First-principles data

Task: estimate the r2SCAN result for Nb2AlN (P63/mmc).
Answer: resistivity at 300 K 33 μΩ cm

Task: estimate the PBEsol result for LaCuSn (P63mc) (on the lattice of LaAuSn).
Answer: lowest optical phonon at the zone centre (negative if imaginary) 65.17 cm⁻¹

Q: What does r2SCAN+rVV10 give for Cr2MoVN4 (P3m1)?
A: The density of states within about 0.2 eV of the Fermi level is 0.509 states/eV per atom.

Task: estimate the SOGGA result for AlB2-type CrB2 (P6/mmm) (+0.75% biaxial strain in the (11-20) plane).
Answer: lowest optical phonon at the zone centre (negative if imaginary) 428.8 cm⁻¹